Simulation summary

At the LAK on r2SCAN geometries level, an O atom (bonded to 1 In, 2 Ga and 1 Zn; to 2 Ga and 1 Zn without the defect; 3.39 Å from the defect) at interstitial H (charge +1; as a hydroxyl; nearest metals Ga at 2.3 Å, Ga at 2.4 Å, Zn at 2.6 Å, Zn at 2.6 Å and Ga at 2.9 Å) in amorphous InGaZnO4 (remark: such values missed their lab check; a learned potential made the glass) shows a nuclear quadrupole coupling constant C_Q of ¹⁷O of 2.68 MHz.
At the LAK on r2SCAN geometries level, an O atom (bonded to 1 In, 1 Ga and 1 Zn at 1.83 to 2.04 Å) in amorphous In-Ga-Zn-O (In:Ga:Zn = 3:1:2) (sample 5, generated by quenching, no defect introduced) (remark: such values missed their lab check; a learned potential made the glass) shows a nuclear quadrupole coupling constant C_Q of ¹⁷O of 3.67 MHz.
At the LAK on r2SCAN geometries level, an O atom (bonded to 1 In and 3 Zn; 2.74 Å from the defect) at an O vacancy (charge 0; the missing O was bonded to 1 In, 1 Ga and 2 Zn; nearest metals Zn at 1.5 Å, Ga at 1.7 Å, In at 1.9 Å, Zn at 2.6 Å and Zn at 3.6 Å) in amorphous In-Ga-Zn-O (In:Ga:Zn = 2:1:2) (remark: such values missed their lab check; a learned potential made the glass) shows a nuclear quadrupole coupling constant C_Q of ¹⁷O of 2.07 MHz.
According to LAK on r2SCAN geometries, an O atom (bonded to 2 In and 2 Ga; 2.92 Å from the defect) at interstitial H (charge -1; as a hydroxyl; nearest metals Ga at 2.3 Å, Zn at 2.5 Å, Zn at 2.5 Å, Zn at 2.5 Å and Ga at 2.6 Å) in amorphous In-Ga-Zn oxide (In:Ga:Zn = 4:2:3) (remark: such values missed their lab check; a learned potential made the glass; it may ionize in a larger cell; metals trap two of the electrons, and in HSE06 such forms are almost never as stable as charge +1; the sign means little, as η is near 1) has a nuclear quadrupole coupling constant C_Q of ¹⁷O of -2.27 MHz.
According to LAK on r2SCAN geometries, an O atom (bonded to 2 Ga and 1 Zn; 2.70 Å from the defect) at an O vacancy holding one H (charge -1; as H on metal; the missing O was bonded to 2 Ga and 1 Zn; nearest metals Ga at 1.3 Å, Ga at 2.0 Å, Zn at 2.1 Å, Ga at 3.1 Å and Ga at 3.3 Å) in a-Ga-Zn-O (cation ratio Ga:Zn = 2:1) (remark: such values missed their lab check; a learned potential made the glass; metals trap two of the electrons, and in HSE06 such forms are almost never as stable as charge +1) has a nuclear quadrupole coupling constant C_Q of ¹⁷O of 4.53 MHz.
At the HSE06 on r2SCAN geometries level, an O atom (bonded to 3 In and 1 Ga at 1.84 to 2.40 Å) in amorphous In-Ga-Zn-O (In:Ga:Zn = 2:2:1) (sample 3, generated by quenching, no defect introduced) (remark: such values missed their lab check; a learned potential made the glass) shows a nuclear quadrupole coupling constant C_Q of ¹⁷O of 1.11 MHz.